HSE06 predicts that TlFeMo2O8 [P-3m1] (remark: the magnetic order is undecided) has a maximum local magnetic moment of 4.09 Bohr magnetons, a μ_0M_s of 0.00 T and an energy of the lowest non-ferromagnetic order relative to the ferromagnetic state of 0.0 meV per magnetic atom.
HSE06 gives germanium (Ge) a computed band gap of 0.72 eV.
r²SCAN+U+rVV10 gives CoAl3O6 [R3] a formation energy per atom of -2.83 eV/atom.
anisotropic Eliashberg theory in r²SCAN gives Y4As3 [R-3m] a r2SCAN superconducting critical temperature from the anisotropic Eliashberg equations with any spin–orbit coupling (SOC) correction applied of 0.0 K.
Eliashberg theory (on r²SCAN's linear response, with PBEsol's spin-orbit correction) predicts that Pd7AuAs2 [I4/mmm] has a λ × mean-squared phonon energy of 76.4 meV² and an α²F-weighted log-average phonon energy from r2SCAN, including any correction for SOC of 10.3 meV.
r²SCAN gives a (201)-oriented Sc2WO6 surface [P4_2/mnm] a specific surface energy of 1.21 J/m2.
r²SCAN predicts that Zn4Sn2O7(O3) [Imm2] has an incompressibility of 82 GPa.
r²SCAN, from the Fermi surface gives CoBe2 [I4/mmm] an average plasma frequency of 5.46 eV.